Task: estimate the r2SCAN meta-GGA result for TiV3C4 (Pm-3m, No. 221) (no spin).
Answer: density 5.62 g/cm^3, cohesive energy 6.78 eV per atom and electronic DOS g(E_F) 0.492 per eV per atom

Task: estimate the r2SCAN meta-GGA result for CuAl3As2Se2 (P-4m2).
Answer: density 4.23 g/cm^3, decomposition energy ΔE_d (compound minus competing phases) 10 meV atom⁻¹ and cohesive energy 3.87 eV per atom

Task: estimate the r2SCAN meta-GGA result for zinc blende Sn0.5Ge0.5.
Answer: density 5.52 g/cm^3, cohesive energy 3.54 eV per atom and electronic DOS g(E_F) 0.00 per eV per atom

Task: estimate the r2SCAN meta-GGA result for La2AlS (Cmcm, No. 63).
Answer: density 5.03 g/cm^3, decomposition energy ΔE_d (compound minus competing phases) 63 meV atom⁻¹, cohesive energy 4.99 eV per atom and electronic DOS g(E_F) 0.70 per eV per atom

Q: What does r²SCAN+rVV10 give for UWC2 (Pnma, No. 62)?
A: The density is 14.70 g/cm^3, the decomposition energy ΔE_d (compound minus competing phases) is -156 meV atom⁻¹, the cohesive energy is 7.84 eV per atom and the electronic DOS g(E_F) is 0.56 per eV per atom.

When B2O3 (Cmc21) is measured, the density is 3.11 g/cm³ (B2O3-II). When B2O3 (phase not stated) is measured, the cohesive energy is 6.467 eV per atom (heats of formation).
Task: estimate the r2SCAN meta-GGA result for beta-boron trioxide.
Answer: density 3.10 g/cm^3, decomposition energy ΔE_d (compound minus competing phases) 11 meV atom⁻¹ and cohesive energy 6.71 eV per atom

Task: estimate the r2SCAN meta-GGA result for Ba24Sr7PbO32 (R3m, No. 160).
Answer: density 5.86 g/cm^3, decomposition energy ΔE_d (compound minus competing phases) 34 meV atom⁻¹ and cohesive energy 5.16 eV per atom

Task: estimate the rev-vdW-DF2 result for InGaTe (P3m1, No. 156).
Answer: density 6.07 g/cm^3, decomposition energy ΔE_d (compound minus competing phases) 38 meV atom⁻¹ and electronic DOS g(E_F) 0.24 per eV per atom

Task: estimate the r²SCAN+rVV10 result for Sr3MoO6 (R-3, No. 148).
Answer: density 4.79 g/cm^3, decomposition energy ΔE_d (compound minus competing phases) 44 meV atom⁻¹ and cohesive energy 5.77 eV per atom

Q: What does r2SCAN meta-GGA give for ScCoPO (P4/nmm, No. 129)?
A: The density is 4.88 g/cm^3, the decomposition energy ΔE_d (compound minus competing phases) is 113 meV atom⁻¹, the cohesive energy is 5.74 eV per atom and the electronic DOS g(E_F) is 0.24 per eV per atom.

Q: What does r2SCAN meta-GGA give for Ba24CuSn7O40 (I-4, No. 82)?
A: The density is 5.92 g/cm^3, the decomposition energy ΔE_d (compound minus competing phases) is 94 meV atom⁻¹, the cohesive energy is 5.12 eV per atom and the electronic DOS g(E_F) is 0.21 per eV per atom.

Experiment gives NbB (orthorhombic, Cmcm) a density of 7.6 g/cm³ (calculated from the unit cell).
Q: What does r2SCAN meta-GGA give for CrB-type NbB (Cmcm) (no spin)?
A: The density is 7.54 g/cm^3, the cohesive energy is 7.16 eV per atom and the electronic DOS g(E_F) is 0.233 per eV per atom.

Q: What does r²SCAN+rVV10 give for L12 AgAu3 (Pm-3m)?
A: The density is 16.95 g/cm^3, the decomposition energy ΔE_d (compound minus competing phases) is -11 meV atom⁻¹, the cohesive energy is 3.71 eV per atom and the electronic DOS g(E_F) is 0.26 per eV per atom.

Q: What does r2SCAN meta-GGA give for LiMgRhGa (F-43m, No. 216)?
A: The density is 5.88 g/cm^3, the decomposition energy ΔE_d (compound minus competing phases) is -15 meV atom⁻¹, the cohesive energy is 3.42 eV per atom and the electronic DOS g(E_F) is 0.38 per eV per atom.

Task: estimate the r2SCAN meta-GGA result for Hf7SiO16 (P1, No. 1).
Answer: density 9.46 g/cm^3, decomposition energy ΔE_d (compound minus competing phases) 96 meV atom⁻¹ and cohesive energy 7.56 eV per atom

Q: What does r²SCAN+rVV10 give for NaCuMgTe2 (P3m1, No. 156)?
A: The density is 4.54 g/cm^3, the decomposition energy ΔE_d (compound minus competing phases) is 28 meV atom⁻¹ and the cohesive energy is 3.16 eV per atom.

Task: estimate the r2SCAN meta-GGA result for InMo4O6 (P4/mbm, No. 127).
Answer: density 7.35 g/cm^3, decomposition energy ΔE_d (compound minus competing phases) -2 meV atom⁻¹, cohesive energy 5.55 eV per atom and electronic DOS g(E_F) 0.36 per eV per atom

Task: estimate the r2SCAN meta-GGA result for GaZr4N3 (P63/mmc, No. 194).
Answer: density 7.03 g/cm^3, decomposition energy ΔE_d (compound minus competing phases) 33 meV atom⁻¹, cohesive energy 6.60 eV per atom and electronic DOS g(E_F) 0.24 per eV per atom

Q: What does r²SCANh give for Mg15PdS16 (Im-3m, No. 229)?
A: The density is 2.92 g/cm^3 and the decomposition energy ΔE_d (compound minus competing phases) is 37 meV atom⁻¹.

Task: estimate the r2SCAN meta-GGA result for ScSiO3 (P-31m, No. 162).
Answer: density 3.10 g/cm^3, decomposition energy ΔE_d (compound minus competing phases) 165 meV atom⁻¹ and cohesive energy 6.60 eV per atom

Task: estimate the r2SCAN meta-GGA result for Zn2SnGeAs4 (I-4, No. 82).
Answer: density 5.40 g/cm^3, decomposition energy ΔE_d (compound minus competing phases) 6 meV atom⁻¹ and cohesive energy 2.93 eV per atom

Task: estimate the r2SCAN meta-GGA result for Zr12Cu12O4S (R3m, No. 160) (no spin).
Answer: density 7.54 g/cm^3, cohesive energy 5.41 eV per atom and electronic DOS g(E_F) 0.703 per eV per atom

Q: What does r²SCAN+U give for Mg14HgFeSi8O32 (P-1, No. 2)?
A: The density is 3.74 g/cm^3 and the decomposition energy ΔE_d (compound minus competing phases) is 36 meV atom⁻¹.

Q: What does r2SCAN meta-GGA give for CaAg6Si2 (P4/mmm, No. 123)?
A: The density is 7.48 g/cm^3, the decomposition energy ΔE_d (compound minus competing phases) is 27 meV atom⁻¹, the cohesive energy is 3.33 eV per atom and the electronic DOS g(E_F) is 0.29 per eV per atom.

Q: What does r2SCAN meta-GGA give for MnFe14Ge (Cmmm, No. 65)?
A: The density is 7.92 g/cm^3, the decomposition energy ΔE_d (compound minus competing phases) is 37 meV atom⁻¹, the cohesive energy is 4.53 eV per atom and the electronic DOS g(E_F) is 0.64 per eV per atom.

Q: What does DFT (PBEsol) give for Mg3PdCu (Cmcm, No. 63)?
A: The density is 4.83 g/cm^3, the decomposition energy ΔE_d (compound minus competing phases) is 45 meV atom⁻¹ and the electronic DOS g(E_F) is 0.32 per eV per atom.

Q: What does r2SCAN meta-GGA give for SrCuSn3 (Cmmm)?
A: The density is 6.45 g/cm^3, the decomposition energy ΔE_d (compound minus competing phases) is 8 meV atom⁻¹, the cohesive energy is 3.46 eV per atom and the electronic DOS g(E_F) is 0.32 per eV per atom.

Task: estimate the r2SCAN meta-GGA result for Ac2InTe (Fm-3m).
Answer: density 8.25 g/cm^3, decomposition energy ΔE_d (compound minus competing phases) 330 meV atom⁻¹, cohesive energy 3.81 eV per atom and electronic DOS g(E_F) 1.22 per eV per atom

Q: What does r2SCAN meta-GGA give for Cr3Al (Pm-3n, No. 223) (no spin)?
A: The density is 6.40 g/cm^3, the cohesive energy is 3.39 eV per atom and the electronic DOS g(E_F) is 0.685 per eV per atom.

Task: estimate the r2SCAN meta-GGA result for Zr18Ta18C27O (C2/m, No. 12) (no spin).
Answer: density 10.16 g/cm^3, cohesive energy 8.01 eV per atom and electronic DOS g(E_F) 0.269 per eV per atom

Experiment gives SiAs (C2/m) a density of 3.76 g/cm³.
Task: estimate the r2SCAN meta-GGA result for monoclinic silicon arsenide (C2/m, No. 12).
Answer: density 3.54 g/cm^3, decomposition energy ΔE_d (compound minus competing phases) -39 meV atom⁻¹ and cohesive energy 3.89 eV per atom

Q: What does r2SCAN meta-GGA give for HgSb2 (P-3m1, No. 164)?
A: The density is 8.26 g/cm^3, the decomposition energy ΔE_d (compound minus competing phases) is 40 meV atom⁻¹, the cohesive energy is 1.81 eV per atom and the electronic DOS g(E_F) is 0.30 per eV per atom.